Simulation summary

Compound & Space group & Case & Method & Remark & Result & expt. \\
\hline
ordered Cd$_{0.75}$Zn$_{0.25}$S & R3m, #160 & - & PET-MAD-S 1.6+D3(BJ) (machine-learned potential) & - & direction-averaged lattice contribution to the thermal conductivity at room temperature 6.020 W/m-K; in-plane (⊥ c) lattice thermal conductivity at room temperature 6.467 W/m-K; isotropic average of the lattice thermal conductivity tensor at room temperature in the absence of isotopic disorder 6.213 W/m-K & - \\
ZnSe & - & - & PBEsol & - & direction-averaged lattice contribution to the thermal conductivity at room temperature 19.68 W/m-K; isotropic average of the lattice thermal conductivity tensor at room temperature in the absence of isotopic disorder 20.72 W/m-K & thermal conductivity = 0.19 W/(cm K) (300 K, lattice part) \\
GaAlP2 & P-4m2 & +3% uniaxial strain along [100] & PET-OMat-S (machine-learned potential) & - & direction-averaged lattice contribution to the thermal conductivity at room temperature 42.20 W/m-K; in-plane (⊥ c) lattice thermal conductivity at room temperature 47.08 W/m-K; c-axis lattice thermal conductivity at room temperature 32.44 W/m-K; isotropic average of the lattice thermal conductivity tensor at room temperature in the absence of isotopic disorder 43.31 W/m-K & - \\
zinc-blende HgTe & - & -0.5% [110] uniaxial strain & r2SCAN & doubtful: the differences between the cells may be largely numerical noise or rounding & direction-averaged lattice contribution to the thermal conductivity at room temperature 1.282 W/m-K; isotropic average of the lattice thermal conductivity tensor at room temperature in the absence of isotopic disorder 1.285 W/m-K & unstrained HgTe (F-43m): thermal conductivity = 0.02 W/(cm K) \\
KZnP & P4/nmm, #129 & - & PET-OMat-S (machine-learned potential) & - & direction-averaged lattice contribution to the thermal conductivity at room temperature 2.646 W/m-K; in-plane (⊥ c) lattice thermal conductivity at room temperature 3.338 W/m-K; c-axis lattice thermal conductivity at room temperature 1.260 W/m-K; isotropic average of the lattice thermal conductivity tensor at room temperature in the absence of isotopic disorder 2.669 W/m-K & - \\
ordered Mg$_{0.6}$Zn$_{0.4}$O & I4/mmm, #139 & - & r2SCAN & - & direction-averaged lattice contribution to the thermal conductivity at room temperature 14.46 W/m-K; in-plane (⊥ c) lattice thermal conductivity at room temperature 15.94 W/m-K; isotropic average of the lattice thermal conductivity tensor at room temperature in the absence of isotopic disorder 14.78 W/m-K & - \\
YScAlN$_{3}$ & P3m1, #156 & +0.8% [1$\bar{1}$00] uniaxial strain & PET-OMAD-S (machine-learned potential) & - & direction-averaged lattice contribution to the thermal conductivity at room temperature 7.505 W/m-K; in-plane (⊥ c) lattice thermal conductivity at room temperature 7.900 W/m-K; c-axis lattice thermal conductivity at room temperature 6.714 W/m-K; isotropic average of the lattice thermal conductivity tensor at room temperature in the absence of isotopic disorder 7.506 W/m-K & - \\